First-principles data

hydroxylated β-Ga2O3(010), with 5.8 terminal OH and 5.8 bridging OH per nm², after replacing 0.7 OH per nm² by F, reaction OH(surface) + 1/2 F2(g) → F(surface) + 1/2 O2(g) + 1/2 H2(g), 1.37 nm² cell by HSE06//r²SCAN+rVV10 (remark: not checked against measurements) → cumulative average reaction energy up to this coverage, starting from zero -0.75 eV
hydroxylated wurtzite ZnO(0001) (5.6 bridging OH/nm²) following adsorption of 1.8 HCl/nm², reaction HCl(g) → HCl(surface, split or whole), cell area 1.08 nm² by RPA@PBEsol//r²SCAN+rVV10 (remark: not checked against measurements; a rebuilt layer, which a real surface needn't reach; the polar slab has an unscreened field) → cumulative average reaction energy up to this coverage, starting from zero -2.17 eV
tungsten (110) surface, bare before adsorption, with 3.5 × 10¹⁴ H atoms/cm² adsorbed, reaction 1/2 H2(g) → H(surface), cell area 0.85 nm² by r²SCAN+rVV10 (remark: this method missed its lab check) → cumulative average reaction energy up to this coverage, starting from zero -0.88 eV, mean energy of reaction for raising the coverage from 1.2 per nm² to this value -0.89 eV
fluorinated monoclinic ZrO2(001) with a bridging F density of 7.5 nm⁻², after HF adsorption at 7.5 nm⁻², reaction HF(g) → HF(surface, split or whole), cell area 1.07 nm² by r²SCAN+rVV10 (remark: not checked against measurements; a rebuilt layer, which a real surface needn't reach) → cumulative average reaction energy up to this coverage, starting from zero -1.47 eV, mean energy of reaction for raising the coverage from 5.6 per nm² to this value -1.36 eV
siloxane-bridged (0001) surface of α-quartz SiO2, initially bare, after substitution of 2 F for each of 0.7 O atoms per nm², reaction O(surface) + F2(g) → 2 F(surface) + 1/2 O2(g), cell area 1.44 nm² by RPBE//r²SCAN+rVV10 (remark: not checked against measurements) → cumulative average reaction energy up to this coverage, starting from zero -4.82 eV
iridium (111) surface, bare before adsorption, with 3.9 × 10¹⁴ S atoms/cm² adsorbed, reaction S(g) → S(surface), cell area 0.76 nm² by r²SCAN+rVV10 (remark: this method missed its lab check) → cumulative average reaction energy up to this coverage, starting from zero -5.69 eV
hydroxylated rutile SnO2(110), with 4.7 terminal OH and 4.7 bridging OH per nm², after replacing 9.3 OH per nm² by Cl, reaction OH(surface) + 1/2 Cl2(g) → Cl(surface) + 1/2 O2(g) + 1/2 H2(g), 1.29 nm² cell by r²SCAN+rVV10 (remark: not checked against measurements; sensitive to the slab's thickness) → cumulative average reaction energy up to this coverage, starting from zero 1.56 eV
α-MoO3(010) (initially bare) after replacement of 1.5 O/nm² with 2 F per O, reaction O(surface) + F2(g) → 2 F(surface) + 1/2 O2(g), cell area 1.29 nm² by HSE06//r²SCAN+rVV10 (remark: not checked against measurements; the slab may be too thin) → cumulative average reaction energy up to this coverage, starting from zero -3.25 eV